Computed values

We ran HSE06 on oxygen-vacancy–fluorine complex near the interface of an amorphous HfO₂ film on amorphous InGaZnO₄ (1.9 Å deep in a-HfO₂, measured from interface 1) (remark: one site in one model; includes a wider rearrangement of the stack; a lower state of another sort isn't counted; a lower structure may be missing; not checked against measurements) and found that its binding energy (positive if bound) relative to interstitial F 5.5 Å into the amorphous HfO2 (Fermi level at the VBM of amorphous InGaZnO4) is 0.65 eV and its binding energy (positive if bound) relative to interstitial F 5.5 Å into the amorphous HfO2 (Fermi level at mid-gap of amorphous InGaZnO4) is 0.65 eV.